First-principles data

formula  symmetry  method  calculated band gap [eV]
CuGeBiTe  R3m, rhombohedral  HSE12s  0.00